Calculated properties

Formula	Space group	Case	Functional	Remark	Result
Sr₃AsClBr₂	No. 123	neutral Br-on-Cl antisite, supercell size: 28 atoms, reference: pure elements	DFT-PBEsol	-	E_form 0.3 eV
RuIr3Co	C2/m	-	SevenNet-0 (machine-learned potential)	-	lowest zone-center optical phonon frequency (negative if imaginary) 50.93 1/cm
Sc₃RuGa₂Al₂Zn	No. 38	-	DFT (LDA)	-	electronic density of states near the Fermi level (within about 0.4 eV) 0.700 states/eV per atom
In₂TeSe	No. 164	two-dimensional crystal, 2L	HSEsol	-	electron affinity 4.5 eV
Mn₂CoO₆	No. 12	-	HSE12s	not the ground state	theoretical electronic band gap 2.5 eV
ZrMoSi	Pnma	(010) surface, 5.2 Å film	mBEEF	doubtful: it includes the strain energy of another functional's geometry	surface formation energy 2.6 J m⁻²
La2Cr2CSi2	I4/mmm	-	SevenNet-0 (machine-learned potential)	-	elastic stiffness c44 18.36 GPa; Poisson's ratio (Voigt–Reuss–Hill average) 0.303; polycrystalline longitudinal elastic wave velocity vl 3.948 km/s; polycrystalline shear wave velocity 2.099 km/s; Debye temperature derived from elastic moduli 262.1 K
MgTaRuCo	F-43m	neutral Ru-on-Mg antisite, 32-atom cell	DFT-r2SCAN	-	electronic density of states near the Fermi level (within about 0.4 eV) 0.368 states/eV per atom; near-EF spin polarization 13.25 %; cell spin magnetic moment 3.862 Bohr magnetons; largest on-site spin moment 1.075 Bohr magnetons
PdNi2P	Cmcm	(001) surface, 9.7 Å film	SCAN+rVV10	doubtful: it includes the strain energy of another functional's geometry	surface formation energy 2.3 J m⁻²
Ga₈P₅Sb₃	No. 146	neutral P vacancy defect (site 1 of 3), supercell size: 32 atoms, reference: pure elements	r²SCAN+SOC	doubtful: it includes the strain energy of another functional's geometry	E_form 1.6 eV
TaWN	No. 157	(10-10) facet, 18.0 Å thick	DFT-r2SCAN	-	vacuum work function 4.3 eV
Ti3NbPt12	P4/mmm	neutral Ti vacancy (site 2 of 2), 32-atom cell, from the pure elements	DFT-r2SCAN	-	E_form 2.5 eV
WAl₁₂	No. 204	Ti-on-W substitution, 1/4 substitution	MACE-MPA-0 (machine-learned potential)	-	substitution energy -0.3 eV
LaRu₂SiAs	No. 107	(100) facet, 10.5 Å thick	PET-OMAD-S (machine-learned potential)	-	surface formation energy 1.8 J m⁻²
Ta₂CoSi₂	No. 12	-	DFT-PBEsol	-	electronic density of states near the Fermi level (within about 0.2 eV) 0.495 states/eV per atom; GH 117.4 GPa; aggregate Young's modulus Y (VRH) 301.9 GPa; Poisson's ratio (Voigt–Reuss–Hill average) 0.285; polycrystalline longitudinal elastic wave velocity vl 5.835 km/s; polycrystalline shear wave velocity 3.197 km/s
pyrite-type PdN2	Pa-3	-	SCAN	-	theoretical energy of the lowest unoccupied state relative to the highest occupied state 0.025 eV
MoNiB2	P21/m	(010) surface, 6.0 Å film	r²SCAN+rVV10	-	theoretical electronic band gap 0.0 eV
K3NaP2O6F2	P-3m1	neutral P interstitial, 42-atom cell, from the pure elements	DFT-HSE06	-	E_form 4.5 eV
Sc₂TiZnN	No. 123	neutral Sc vacancy defect, supercell size: 30 atoms, reference: pure elements	MACE-MPA-0 (machine-learned potential)	-	E_form 2.7 eV
Sr₂Ni₄Ga₃Sn	No. 21	Zn-on-Ni substitution (site 2 of 3), 1/12 substitution	DFT-r2SCAN	-	substitution energy 0.2 eV
SnGe3	Pmm2	(010) surface, 13.7 Å film, hydrogen-capped	PET-OMat-S (machine-learned potential)	-	surface energy referenced to the bulk and molecular H₂ 0.282 J m⁻²
Nb₄GeSe₈	No. 12	two-dimensional crystal, 1L nanosheet	r²SCAN+SOC	-	electronic density of states near the Fermi level (within about 0.2 eV) 0.512 states/eV per atom
SrPdAs	P63/mmc	(11-20) surface, 6.4 Å film	DFT-r2SCAN	doubtful: it includes the strain energy of another functional's geometry	surface formation energy 1.1 J m⁻²
SrMgAu₂Ga₂	No. 164	Sn-on-Mg substitution, 1/9 substitution	r²SCAN+SOC	doubtful: it includes the strain energy of another functional's geometry	substitution energy 1.4 eV
Rb₂TiSb₂	No. 72	-	DFT-PBEsol	doubtful: the gap is so narrow that the bands may be inverted	me* 1.33 m₀
Nb₆Si₅	No. 15	neutral Nb vacancy defect (5-fold site), 44 atoms per supercell	DFT-r2SCAN	-	mean outward displacement of first-shell atoms from the defect site -0.141 angstrom; maximum atomic displacement in the host lattice 0.229 angstrom
rock salt InTe	-	Sb-on-In substitution, 6.25% Sb-doped	WC	doubtful: the k-mesh, or the interpolation on it, may be too coarse	electronic density of states near the Fermi level (within about 0.4 eV) 0.456 states/eV per atom
Rh₂Pt	No. 164	(0001) facet, 13.2 Å thick	SevenNet-l3i5 (machine-learned potential)	-	surface formation energy 1.6 J m⁻²
Zr2TiMoC4	P-1	Ge substituting for C (next to 2 Mo, 1 Ti and 3 Zr), 1 in 16	MACE-MPA-0 (machine-learned potential)	-	substitution energy 2.3 eV
hP12-WB₂	No. 194	Ir-on-W substitution, 1/16 substitution	DFT-HSE06	-	electronic density of states near the Fermi level (within about 0.4 eV) 0.216 states/eV per atom
Cs₂Na₂Mg₃CdSb₄	No. 8	-	DFT-PBEsol	-	harmonic average of the effective mass of holes over crystal directions 0.564 m₀; ΔE_mix vs. P-3m1 CsNaCd₂Sb₂ and P-3m1 CsNaMg₂Sb₂ 1.597 meV/atom
WMoSeTe3	-	neutral W vacancy in a sheet, 36-atom cell	DFT-PBEsol	-	theoretical width of the largest electronic gap close to EF 0.316 eV; theoretical energy of the lowest unoccupied state relative to the highest occupied state 0.000 eV